First-principles data

Within DFT (PBEsol), intermetallic Al2ScZn [F-43m] is found to have a formation enthalpy of -0.2 eV atom⁻¹. intermetallic MgLaNi2Ga2 [P-3m1] was studied in hybrid DFT (HSE06) (remark: doubtful: it includes the strain energy of another functional's geometry), where its formation enthalpy equals -0.5 eV atom⁻¹. Within WC, Cd2Hg2ZnS5 [I-4m2] is found to have a formation enthalpy of -0.5 eV atom⁻¹. intermetallic ZnZr3 [Pmm2] was studied in PET-OMat-S (machine-learned potential), where its formation enthalpy equals 0.0 eV atom⁻¹. Be2CdZn2S5 [R3m] was studied in hybrid DFT (HSE06) (remark: doubtful: it includes the strain energy of another functional's geometry), where its formation enthalpy equals -0.9 eV atom⁻¹. Within MS0, IrCuAl2 [Cmme] is found to have a formation enthalpy of -0.7 eV atom⁻¹. Li3NbSeTe3 [R3m] was studied in r2SCAN+D3(BJ) (remark: doubtful: it includes the strain energy of another functional's geometry), where its formation enthalpy equals -0.8 eV atom⁻¹. Pb3ZnSTe3 [Amm2] was studied in DFT (PBEsol), where its formation enthalpy equals -0.4 eV atom⁻¹. CuSc2AsS2 [I-4m2] was studied in DFT (LDA), where its formation enthalpy equals -1.2 eV atom⁻¹. Within hybrid DFT (HSE06), VInF3 (vanadium indium fluoride) [Pm-3m] is found to have a formation enthalpy of -2.6 eV atom⁻¹. PbMgS2 (lead magnesium sulfide) [R-3m] was studied in DFT (PBEsol), where its formation enthalpy equals -1.0 eV atom⁻¹. Within DFT (r2SCAN), Al3PAs2 [P3m1] is found to have a formation enthalpy of -0.7 eV atom⁻¹. Within hybrid DFT (HSE06), LaGaGe (lanthanum gallium germanide) [P6/mmm] (remark: doubtful: it includes the strain energy of another functional's geometry) is found to have a formation enthalpy of -0.8 eV atom⁻¹. NaKBr2 [Fm-3m] was studied in DFT (r2SCAN), where its formation enthalpy equals -1.9 eV atom⁻¹. intermetallic InLaAg2 [Fm-3m] was studied in SCAN+rVV10, where its formation enthalpy equals -0.4 eV atom⁻¹. Cs2NaTaTe4 [I-42m] was studied in DFT (PBEsol), where its formation enthalpy equals -0.7 eV atom⁻¹. HfSSe [P-3m1] was studied in OFR2 (remark: doubtful: it includes the strain energy of another functional's geometry), where its formation enthalpy equals -1.6 eV atom⁻¹. Within DFT (PBEsol), LuTl2InCl6 (lutetium thallium indium chloride) [R3] is found to have a formation enthalpy of -1.5 eV atom⁻¹. Within DFT (PBEsol), intermetallic Ti2CuAl5 [Cmmm] is found to have a formation enthalpy of -0.4 eV atom⁻¹. Within hybrid DFT (HSE06), intermetallic Y2PdAg [Fm-3m] (remark: doubtful: it includes the strain energy of another functional's geometry) is found to have a formation enthalpy of -0.7 eV atom⁻¹. CsRbThPbS4 [P2/m] was studied in hybrid DFT (HSE06), where its formation enthalpy equals -1.5 eV atom⁻¹. Within DFT (PBEsol), BaSrMg4 [F-43m] is found to have a formation enthalpy of -0.1 eV atom⁻¹. Within DFT (PBEsol), CaCdGe (calcium cadmium germanide) [P4/nmm] is found to have a formation enthalpy of -0.5 eV atom⁻¹. intermetallic WRh2Cu [I4/mmm] was studied in RPA@r2SCAN, where its formation enthalpy equals -0.1 eV atom⁻¹.